DFT results

anisotropic Eliashberg theory in PBEsol predicts that ZrIrSi (Pnma) has an anisotropic Eliashberg Tc of 2.7 K. In experiments on it, the superconducting temperature is 2.04 K (C37 (Co2Si type)). anisotropic Eliashberg theory in PBEsol predicts that Ni3Sb (Pmmn) has an anisotropic Eliashberg Tc of 0.0 K. anisotropic Eliashberg theory in PBEsol predicts that LaNi2P2 (I4/mmm) has an anisotropic Eliashberg Tc of 0.2 K.